{"formula": "the reaction CCHCHCCCHC* → CHCHCCCHC* + C* on Ir(211)", "xc": "optB88-vdW//rev-vdW-DF2", "remark": "not checked against measurements", "reaction energy with each species adsorbed separately [eV]": -0.33}
{"formula": "the reaction Ru(OH)* + H* → Ru* + H2O* on Ru(0001)", "xc": "RPBE//rev-vdW-DF2", "remark": "this method puts whole depositions too far uphill", "reaction energy with each species adsorbed separately [eV]": 0.93}
{"formula": "the reaction HCOOH* → COOH* + H* on Mo(321)", "xc": "r2SCAN+rVV10//rev-vdW-DF2", "remark": "not checked against measurements", "reaction energy with each species adsorbed separately [eV]": -0.69}
{"formula": "normal-density SiO2 continuous random network generated by bond switching", "case": "reaction Si-O + HF → Si-F + H-O of one molecule with one Si-O bond, at one 1.62 Å bond picked for a low transition state, with the attacked Si bonded to 4 O, and the leaving O to 2 Si at an angle of 122° to the bond", "xc": "r2SCAN on r2SCAN+rVV10 geometries", "remark": "the same calculation in r2SCAN+rVV10 missed its lab check on reaction energies; the glass is a bond-switching model; the attacked bond doesn't fully break", "overall reaction energy from the free gas molecule and guest-free glass to the product (negative if downhill) [eV]": -0.43}
{"formula": "reaction Ti(N(CH3)2)3(Cp)* → Ti(cyclo[CCHCHCHCH])(N(CH3)2)3* + H* on Si-terminated C49-TiSi2(021) (axes a < c < b)", "xc": "r2SCAN+rVV10//rev-vdW-DF2", "remark": "this method puts whole depositions too far uphill", "reaction energy with each species adsorbed separately [eV]": -0.70}
{"formula": "Al(CH3)Cl* → Al(CH3)* + Cl* on Rh(211)", "xc": "RPBE//rev-vdW-DF2", "remark": "this method puts whole depositions too far uphill", "reaction energy with each species adsorbed separately [eV]": -0.67}
{"formula": "reaction N2* → 2 N* on Al-terminated Al3Ti(110)", "xc": "r2SCAN+rVV10//rev-vdW-DF2", "remark": "not checked against measurements", "reaction energy with each species adsorbed separately [eV]": -2.10}
{"formula": "the reaction RhCl(PF3)2* → Rh(PF3)2* + Cl* on Si-terminated MnP-type RhSi(011) (axes b < a < c)", "xc": "r2SCAN+rVV10//rev-vdW-DF2", "remark": "this method puts whole depositions too far uphill", "reaction energy with each species adsorbed separately [eV]": -0.59}
{"formula": "reaction Ti(HN(CH3)2)N* → TiN* + HN(CH3)2* on N/Ti-terminated TiN(100)", "xc": "r2SCAN+rVV10//rev-vdW-DF2", "remark": "this method puts whole depositions too far uphill", "reaction energy with each species adsorbed separately [eV]": 0.35}
{"formula": "the reaction SiH3F* → SiH2F* + H* on W(110)", "xc": "r2SCAN+rVV10//rev-vdW-DF2", "remark": "not checked against measurements", "reaction energy with each species adsorbed separately [eV]": -0.38}